Simulation summary

Crystal  Symmetry  System  Method  Result
CsTlCl₃ (cesium thallium trichloride)  Fm3̄m  +2% uniaxial strain parallel to [110]  r2SCAN meta-GGA  E_strain 0.424 meV/atom; longitudinal stress in uniaxial tension (+) or compression (−) 0.238 GPa
Li2HfMoO6  R3  -1.6% biaxial strain in the (0001) plane  HSE06 hybrid DFT  calculated minimum direct band gap 4.523 eV
ZnSnO₃ (zinc metastannate)  R32  at p = 5 GPa  GGA-PBEsol  cell length a 5.229 Å; c 14.04 Å; density ρ 6.958 g/cm3; average nearest-neighbor distance ⟨d_NN⟩ 2.012 Å
Ba2NbSnO6  I4/m  -  MACE-MPA-0 (machine-learned potential)  E_f -2.60 eV per atom